First-principles data

- Sr2HgNpS5 (Cmc21): r2SCAN+rVV10 shifted to the HSE06 gap index of refraction for a-polarized light (589 nm) 2.72, refractive index along the b axis at 589 nm 2.60, index of refraction along c at a wavelength of 589 nm 2.61
- C10H14B2Cl4N2O4Pt (P-1): r2SCAN+rVV10 number of 3p electrons per chlorine atom in filled states 5.5, occupied Cl 3p band center relative to the valence band maximum -2.51 eV
- Y5Co2Zn (I4/mcm): r²SCAN magnetic moment 0.00 μ_B/atom
- Sr2Pd3AuSi4 (P-4m2): r²SCAN number of 4d electrons per palladium atom in filled states 9.3, occupied Pd 4d band centre relative to EF -3.62 eV, number of 5d electrons per gold atom in filled states 9.6, occupied Au 5d band centre relative to EF -5.48 eV, number of 3p electrons per silicon atom in filled states 3.1, occupied Si 3p band centre relative to EF -3.23 eV
- PdCu2Au (P4/mmm): r²SCAN plasma frequency 6.67 eV, RMS Fermi velocity 9.42 ×10⁵ m/s, ρ0λ product 10.9 ×10⁻¹⁶ Ω m², minimum unscreened plasma frequency 6.37 eV, maximum plasma frequency 7.23 eV, ρ0λ along the best axis 9.33 ×10⁻¹⁶ Ω m²
- Ru2TaGe (I4/mmm): r²SCAN CIE L* 76, CIELAB a* -1, b* coordinate in CIELAB colour space -4, CIE 1976 a,b chroma 4
- Zr3RhIr2 (Immm): r²SCAN plasma frequency 4.26 eV, RMS Fermi velocity 5.23 ×10⁵ m/s, ρ0λ product 15.1 ×10⁻¹⁶ Ω m², minimum unscreened plasma frequency 2.67 eV, maximum plasma frequency 5.22 eV, ρ0λ along the best axis 9.54 ×10⁻¹⁶ Ω m²
- Ba2AmMoO6 (C2/m): r2SCAN+U V/N 15.4 Å3/atom
- KPbYBr6 (P-31c): r2SCAN+rVV10 shifted to the HSE06 gap n(0) 1.88, electronic dielectric constant 3.52, refractive index at 589 nm 1.93, long-wavelength birefringence 0.049, double refraction for 589 nm light 0.058, Vd 22
- Tb3Ni7B2 (P63/mmc): r²SCAN CIE L* 79, CIELAB a* 3, b* coordinate in CIELAB colour space 1, CIE 1976 a,b chroma 3
- C3H8ON2 (Fdd2): r2SCAN+rVV10 hole eff. mass (a direction) 1.2 m_0, m*h,∥c 5.7 m_0, hole effective mass along [010] 8.8 m_0
- CrV2O6 (P-1): HSE06 computed E_gap 2.76 eV
- Au2InGa2 (P21/m): r²SCAN formation energy per atom -0.17 eV atom⁻¹
- Hf3VGa2N2 (P3m1): r²SCAN magnitude of the V spin magnetic moment with spin-orbit coupling 1.23 μB
- Pu2BrF4 (R-3m): r2SCAN+U ρ × λ (worst axis) 454 ×10⁻¹⁶ Ω m², transport spin polarisation 100 %
- Mg3Ni3PtO8 (R-3m): HSE06 magnitude of the largest Ni magnetic moment within atomic spheres 1.72 μB, magnitude of the largest O magnetic moment within atomic spheres 0.12 μB